crystal & symmetry & system & method & remark & result \\
\hline
Y₄PdPt₃ & Pm & (0 0 1)-oriented surface, Y-terminated, with Pt, Pt, Y and Y beneath & r2SCAN meta-GGA & - & E_vac − EF 2.5 eV \\
Ba₅Ti₂N₆ & P1̄ & (0 0 1)-oriented surface, Ba-terminated, with Ba and BaN beneath & r2SCAN meta-GGA & The ionisation energy lies outside the usual range, so it may be wrong & γ_surf 0.5 J m⁻² \\